Simulation summary

Compound, Symmetry, Case, Method, Remark, Result
an isolated pair of neutral Cl and Sc atoms, -, "lowest electronic state found, spin-unrestricted", scalar-relativistic r2SCAN, -, spin-squared expectation value ⟨S²⟩ at 1 Å 6.00; spin-squared expectation value ⟨S²⟩ at 1.1 Å 2.27; spin-squared expectation value ⟨S²⟩ at 1.2 Å 2.03; spin-squared expectation value ⟨S²⟩ at 1.3 Å 0.00; spin-squared expectation value ⟨S²⟩ at 1.4 Å 0.00; spin-squared expectation value ⟨S²⟩ at 1.5 Å 0.00
bare Ru(0001), -, "N atom (in C5H16NSi2; bonded to H and 2 Si, and to Ru of the surface) of reacted SiMe3(NHSiMe3) (split into C5H16NSi2 (on Ru) and CH3 (on Ru)), coverage 0.99 per nm²", r2SCAN ΔSCF on r2SCAN+rVV10 geometries, not checked against measurements; other products may be lower, "core-level N 1s binding-energy shift (relative to N bonded to H and 2 Si in gaseous SiMe3(NHSiMe3), after adding the adsorbate-free surface's work function) -0.11 eV; initial-state part of the N 1s shift (relative to N bonded to H and 2 Si in gaseous SiMe3(NHSiMe3), after adding the adsorbate-free surface's work function) 2.58 eV; final-state (screening) part of the N 1s shift (relative to N bonded to H and 2 Si in gaseous SiMe3(NHSiMe3), after adding the adsorbate-free surface's work function) -2.69 eV"
gas-phase ion-pair formation e⁻ + CF3CH=CHF → CF3CHCF⁺ (rearranged) + H⁻ + e⁻, -, "parent molecule: (E)-1,3,3,3-tetrafluoropropene", B2GP-PLYP-D3(BJ)//ωB97X-D3(BJ), not checked against measurements, 0 K thermochemical limit for the reaction 11.20 eV
3C-carborundum, -, "B_{C}, charge -1, defect conc. 1E20 cm-3, w/o free-carrier scattering", PBEsol (partly with r2SCAN force constants) + T-matrix and Boltzmann transport, the same calculation in r2SCAN missed its lab check on dopants that give free carriers; the defect's scattering is probably a little low; the change in the bonds probably reaches beyond the atoms calculated, mean phonon relaxation rate due to defect scattering at 2 THz 0.018 ns⁻¹; mean phonon relaxation rate due to defect scattering at 3 THz 0.089 ns⁻¹; mean phonon relaxation rate due to defect scattering at 4 THz 0.30 ns⁻¹; mean phonon relaxation rate due to defect scattering at 6 THz 2.1 ns⁻¹; mean phonon relaxation rate due to defect scattering at 8 THz 13 ns⁻¹; mean phonon relaxation rate due to defect scattering at 12 THz 17 ns⁻¹
tantalum trialuminide, I4/mmm, "decohesion between adjacent (110) planes, D022 structure, cut between atomic planes 1.36 Å apart, with Al outermost on one side and Ta and Al on the other", r2SCAN, -, traction at a rigid opening displacement of 0.15 Å 16.4 GPa; traction at a rigid opening displacement of 0.3 Å 25.9 GPa; traction at a rigid opening displacement of 0.45 Å 30.8 GPa; traction at a rigid opening displacement of 0.6 Å 32.5 GPa; traction at a rigid opening displacement of 0.8 Å 31.0 GPa; traction at a rigid opening displacement of 1.05 Å 25.1 GPa
monoclinic hafnium(IV) oxide, P2₁/c, "Fe_{Hf}, charge -1, spin 5/2, about C1 symmetry, nucleus: Hf with 7 O at 2.02 to 2.26 Å, 3.81 Å from the atom with the most spin", PBEsol on HSE06 geometries, hardly checked against measurements for such a metal; the isotropic part lacks core polarization, isotropic component of the ¹⁷⁷Hf hyperfine tensor 5.77 MHz; axial hyperfine constant b of hafnium-177 with A∥ = a + 2b 0.41 MHz
(111) surface of silicon with every outermost atom terminated by a single hydrogen atom, -, "etch step (*Si)GeH2F + HCl(g) → *SiH + GeH2ClF(g) (HCl breaking the last Ge-Si back bond), 1.15 nm² surface cell", r2SCAN+rVV10, -, "ZPE(TS) − ZPE(adsorbed reactant) -0.07 eV; transition-state ZPVE relative to that of the separated reactants -0.02 eV; change in zero-point energy upon adsorption, before reaction 0.05 eV; zero-point vibrational energy (ZPVE) correction to the reaction energy, with reactants and products at infinite separation 0.05 eV"
perovskite-phase SrTiO₃ with Mg occupying 1 of the Sr sites in 4 formula units, -, "stress-free, space group Pm, pseudocubic axes a ≤ b ≤ c", PBEsol, the same calculation in PBEsol on the r2SCAN+rVV10 structure missed its lab check, electronic contribution to the permittivity along a 5.84; high-frequency relative permittivity ε∞ in the b direction 5.73; optical permittivity ε∞ along c 5.09
"HCl-covered GaN(101̄0) (6.1 HCl/nm², initially bare)", -, 0.99 nm² surface cell, rev-vdW-DF2//r2SCAN+rVV10, -, "E_vac(modified) − E_vac(unmodified), each relative to the potential deep in the slab 1.50 eV"
germanium, Fd3̄m, "ordered alloy with Si substituting for 1 of 2 Ge atoms, GeSi (F4̄3m), uncharged cell, pure shear stress on (111) along [112̄], other stresses zero", HSE06 on r2SCAN geometries, "not checked against measurements; a rough estimate, from a coarse k-mesh; earlier instabilities weren't tested", estimated ideal shear strength (ISS) at the peak strain from r2SCAN 7.82 GPa
reaction [Sr(H₂O)₉]²⁺ + C₆H₄O₂²⁻ ⇌ [Sr(C₆H₄O₂)(H₂O)₆] + 3 H₂O in aqueous solution, -, "ligand, in any protonation state: catecholate", LC-ωPBE-D3(BJ)/SMD//B3LYP-D4 with no outer waters, the same calculation in ωB97M-V/SMD missed its lab check; the method's mean absolute error on like measurements is 8.8 log units, log stability constant (log₁₀ K) at 25 °C 14.2
HBr adsorbed on Si-terminated C49-TiSi2(021) (axes a < c < b), -, -, optB88-vdW//rev-vdW-DF2, "the same calculation in rev-vdW-DF2 missed its lab check; some starts fell apart, so it may be short-lived", energy of adsorption (negative = exothermic) -0.30 eV
amorphous Al₂O₃ with 7.2 OH/nm², -, "reaction O-H* + Ru(EtCp)2 → O-Ru(EtCp)* + EtCpH (Ru(EtCp)2 = bis(ethylcyclopentadienyl)ruthenium) at a full inhibitor layer of acetylacetone (enol) (bound by Hacac + OH* → C5H7O2* + H2O; 3.6 per nm²), 1.11 nm² supercell", rev-vdW-DF2//r2SCAN+rVV10, "not checked against measurements; from a constrained structure, not a true saddle; one patch of a glass that a learned potential made; the slab has a lower form", "transition-state energy referenced to the reactants at infinite separation 4.03 eV; shift of the transition-state energy by the inhibitor, inhibited less uninhibited surface, each at its best site 3.10 eV"
gas-phase reaction As(OH) → As + OH, -, -, PBE0-D3(BJ), -, "d_reactant(As-O), leaving ligand 1.782 Å; total WMBO to the leaving ligand 1.03; reciprocal of the compliance constant of the bond that breaks 373 N/m; Σq_Bader over the atoms of the leaving ligand, reactant state -0.57 e; ΔE_elec for dissociation into unrelaxed fragments 319 kJ mol⁻¹"
low-density amorphous structure of InGaZnO₄ at 5.53 grams per cubic centimetre, -, "Ga atom (bonded to 4 O; 3.98 Å from the defect) at an O vacancy holding two H (charge +2; as one H on metal and a hydroxyl; the missing O was bonded to 1 Ga and 2 Zn; nearest metals Ga at 2.1 Å, Zn at 2.2 Å, Zn at 2.5 Å, Zn at 3.3 Å and Ga at 3.9 Å)", r2SCAN, "not checked against measurements; a learned potential made the glass; without the cell's charged background, about 0.2 eV higher per unit of positive charge; with the core hole its sign may differ", initial-state Ga 1s core-level shift (CLS) from the mean Ga binding energy in the defect-free film -0.47 eV; initial-state Ga 1s core-level shift (CLS) from the same atom's binding energy in the pristine structure -0.12 eV
the aqueous cleavage of the Si-N bond of Si(NH2)2(OH)-NHSiH3 (a cluster model of silicon nitride) by HF with acetic acid, -, "3 further explicit waters, etchant at 1 mol/L, its parts already together, associative path", LC-ωPBE-D3(BJ)/SMD//B3LYP-D4, this method missed its lab check, "Gibbs free energy of the reactant complex relative to the separated reactants at 25 °C -26.8 kJ mol⁻¹; G(TS1) − G(separated reactants) for Si–F formation at 25 °C -4.3 kJ mol⁻¹; relative Gibbs energy of intermediate 1 (adduct, 25 °C, separated reactants = 0) -49.5 kJ mol⁻¹; ΔG(IM2) relative to isolated reactants (adduct, T = 25 °C) -70.9 kJ mol⁻¹; Gibbs free energy of TS3 (Si-O bond formation) relative to the separated reactants at 25 °C -39.5 kJ mol⁻¹; Gibbs free energy of the third intermediate (adduct) relative to the separated reactants at 25 °C -62.5 kJ mol⁻¹"
amorphous SiO₂ with a surface OH density of 4.1 nm⁻², -, "etch step (*O)2SiF2 + H(g) → (*O)SiF2• + *OH (H• breaking the Si-O back bond, from the O side; once the site has reacted with 1 HF), site starting with two Si–F bonds (1.57, 1.58 Å) and two Si–O bonds (1.60, 1.61 Å) on one Si, rupture of the 1.61 Å bond, 1.45 nm² per cell", r2SCAN+rVV10, "one patch of a glass that a learned potential made; one site of one small amorphous model; the surface is metastable, as it has a lower form", O-H distance at the transition state (a bond that the reaction forms) 1.24 Å; silicon–oxygen separation in the transition state for the bond that breaks 1.82 Å; lower bound for the imaginary wavenumber at the transition state 1074 cm-1
otherwise bare GaN(101̄0), -, "reaction H* + H* → H2(g) (recombinative desorption) at two bonded surface atoms (Al-H and N-H), 1.32 nm² surface cell", transition-state theory on r2SCAN+rVV10, this method missed its lab check on barriers, "log10 of the rate coefficient for crossing the barrier, in s⁻¹, at 700 °C 3.9; log10 of the rate coefficient for crossing the barrier, in s⁻¹, at 900 °C 5.5; log10 of the rate coefficient for crossing the barrier, in s⁻¹, at 1100 °C 6.7"
hydroxylated w-ZnO(0001) with a bridging OH coverage of 5.6 nm⁻², -, "C atom (in C2H5O3Zn; bonded to 2 H, O and C) of the adsorbed product of the step O-ZnEt* + O3 → O-Zn(CH2CH2-OOOH)* (earlier: ZnEt2 binds at O-H and loses Et as C2H6), θ = 0.92 nm⁻²", HSE06 ΔSCF on r2SCAN+rVV10 geometries, "its lab check passed, but had no case like this; the slab has an unscreened polarization field; the slab's own field lowers the top's lines by roughly 0.2 eV against the substrate's; the product may have lower forms", C 1s XPS peak position on a binding-energy scale zeroed at the adsorbate-free surface's vacuum level and calibrated with one measured line 289.84 eV
gas-phase dissociative electron attachment e⁻ + SiF3(SMe) → SiF2(SMe)⁻ + F, -, -, CCSD(T)//ωB97X-D3(BJ), not checked against measurements, 0 K thermochemical limit for the reaction 4.69 eV
the reaction SiI3OC(CH3)(CHC(CH3)(O))* → acac* + SiI3* on Si-terminated CoSi2(111), -, acac: acetylacetonate, harmonic transition-state theory on r2SCAN+rVV10//rev-vdW-DF2, "the same calculation in rev-vdW-DF2 missed its lab check on barriers; a lower, chelated state may have been missed; only an estimate, as no saddle converged", log10 of the rate constant of the forward reaction in s⁻¹ at 200 °C 6.0; log10 of the rate constant of the forward reaction in s⁻¹ at 300 °C 7.4; log10 of the rate constant of the forward reaction in s⁻¹ at 400 °C 8.4
"Ge:ZrO₂ in the antipolar Pbca phase, 6.25 cation% Ge", -, "epitaxial constraint: polar phase (001), biaxial strain +3%, orientation of lowest energy for this phase, 1 SQS, Zr₃₀Ge₂O₆₄", r2SCAN+rVV10, -, "cell volume per cation 34.65 Å3; σin-plane, mean (+ tensile, − compressive) 10.8 GPa"
CH₃N* + CH* formation from CH₃NCH* on the (210) plane of TiSi with a terminating Si layer (unit cell edges b < c < a), -, -, r2SCAN+rVV10//rev-vdW-DF2, the same calculation in rev-vdW-DF2 missed its lab check, "ETS − EIS, with the adsorbed reactant as initial state 0.84 eV"
"H–Mg pair (neutral atoms, isolated)", -, "lowest-energy state found, with respect to the isolated atoms", scalar-relativistic CCSD(T), not checked against measurements, interatomic potential at 0.6 Å 29.18 eV; interatomic potential at 0.7 Å 19.76 eV; interatomic potential at 0.8 Å 13.10 eV; interatomic potential at 0.9 Å 8.325 eV; interatomic potential at 1 Å 4.957 eV; interatomic potential at 1.1 Å 2.624 eV